Calculated properties

The reaction La-O + H2O → La-OH + H-O of one molecule with one La-O bond in La2Si2O7 (amorphous) (minimum from a search over such bonds) was studied in rev-vdW-DF2 on r²SCAN+rVV10 geometries (remark: the same calculation in r2SCAN+rVV10 missed its lab check on reaction energies; a learned potential made the glass; the search is unsure in glasses with a metal; the attacked bond doesn't fully break), where its energy change on reaction, starting from the free gas and the gas-free glass (negative when favoured) equals -1.73 eV.